## HCOOH* decomposition to COOH* and H* on the (111) face of iridium carrying 3.1 acetylacetonate groups per square nanometer, 1.61 nm² cell, acac: acetylacetonate
harmonic transition-state theory on RPBE//rev-vdW-DF2 results
remark: the layer has a lower arrangement that the search missed; counts from the reactant's rearranged layer; the top may be too high, as its layer is in a higher form than the reactant's; the search may have missed a lower arrangement of the layer; any barrier to entering the layer is left out
log10 of the reaction probability per collision from the gas (300 °C, if the layer doesn't block it): -20.2